First-principles data

When BST 50/50 (Fm-3m, no. 225) is calculated with GGA-PBE (remark: doubtful: the cell and its end members may not have kept one structure), the ΔE_mix vs. Pm-3m SrTiO3 and Pm-3m BaTiO3 is 7.483 meV atom⁻¹.